Calculated properties

tetragonal ordered LaIr2Ge0.5Si1.5 (P-4m2), -3.6% (001) biaxial strain, out-of-plane dimension fixed by N12 (remark: doubtful) => density of states within about 0.2 eV of the Fermi level 0.587 states/eV per atom
orthorhombic MoAs2 (Cmc2_1), (001) biaxial strain, ε = +2% by sX-LDA => density of states within about 0.2 eV of the Fermi level 0.122 states/eV per atom
VRuNiPt (Pmmm) by AM05 => density of states within about 0.2 eV of the Fermi level 0.951 states/eV per atom, mean Fermi velocity 2.709 10⁵ m/s
monoclinic PtVS4 (P2/m) by r2SCAN+rVV10 => density of states within about 0.2 eV of the Fermi level 0.421 states/eV per atom, spin polarisation near the Fermi level 67.40 %, largest spin moment on one atom 1.303 μB
orthorhombic ordered Ge0.25Sn0.75 (Pmmn) by TASK => density of states within about 0.2 eV of the Fermi level 0.018 states/eV per atom
rhombohedral Ir3Ti2Sc2 (R-3m), uniaxial strain ∥ [1-100]: -1.5% by PBEsol => density of states within about 0.2 eV of the Fermi level 0.469 states/eV per atom, energy relative to the unstrained cell 2.432 meV/atom, uniaxial stress, positive in tension -2.888 GPa
orthorhombic PdNS2F6 (Cmmm) by rev-vdW-DF2 => density of states within about 0.2 eV of the Fermi level 0.356 states/eV per atom
NaCuPS4 (I-4), on the lattice of AgCuPS4 by WC (remark: doubtful: a control may not isolate what it is meant to, or may not be quite as described) => density of states within about 0.2 eV of the Fermi level 0.934 states/eV per atom
CaCrMnP2 (I-4m2) by optB86b-vdW => density of states within about 0.2 eV of the Fermi level 0.579 states/eV per atom, spin polarisation near the Fermi level -3.47 %, largest spin moment on one atom 1.664 μB
trigonal Mo4Al2Nb3 (P-3m1), uniaxial strain ∥ [1-100]: -1.5% by vdW-DF => density of states within about 0.2 eV of the Fermi level 0.644 states/eV per atom
rhombohedral FeSc2SrO6 (R-3) by WC => density of states within about 0.2 eV of the Fermi level 0.549 states/eV per atom, spin polarisation near the Fermi level -100 %, largest spin moment on one atom 1.627 μB
V7Co (I4/mmm) by vdW-DF2 => density of states within about 0.2 eV of the Fermi level 1.032 states/eV per atom
orthorhombic FeNi3 (Pmmn) by PBEsol => density of states within about 0.2 eV of the Fermi level 0.879 states/eV per atom, spin polarisation near the Fermi level -59.80 %, largest spin moment on one atom 2.717 μB [measured: FeNi3 (Pm-3m): ordered moment = 3 μB (for Fe, ordered alloy, approximate value, neutron scattering)]
monoclinic Ni4PtFe (C2/m), +5.4% [001]/[010] shear strain by r2SCAN => density of states within about 0.2 eV of the Fermi level 0.647 states/eV per atom, spin polarisation near the Fermi level -56.34 %, largest spin moment on one atom 3.144 μB
Pt2Ge3Se5 (R-3m), at 3 GPa by HSE06 (remark: doubtful) => density of states within about 0.2 eV of the Fermi level 0.339 states/eV per atom
orthorhombic Co5Mo (Cmmm) by LDA => density of states within about 0.2 eV of the Fermi level 1.499 states/eV per atom, spin polarisation near the Fermi level -8.28 %, largest spin moment on one atom 0.780 μB